| Compound | System | Functional | Remark | Shortest N–H bond length [Å] | Maximum bond distance r_max(N–H) [Å] | d(N–Si) [Å] | N(surface)-Mo(adsorbate) bond distance [Å] | Shortest donated H···N hydrogen-bond length [Å] |
|---|---|---|---|---|---|---|---|---|
| amorphous Si3N4 surface with 4.3 NH2 and 4.3 NH groups per nm² | surface N atom (bonded to 2 H and Si, and to Mo of the adsorbate; donating 2 H bonds to N; 0.7 Å below the adsorbate-free surface's top heavy atom) beside intact adsorbed Mo(NMe2)4, coverage = 0.86/nm2 | r2SCAN+rVV10 | one small patch, and a learned potential made the glass; the surface is metastable, as it has a lower form; partly dissociated, with a bond stretched by over 18%; a bond of the surface opens | 1.02 | 1.03 | 1.75 | 2.33 | 1.83 |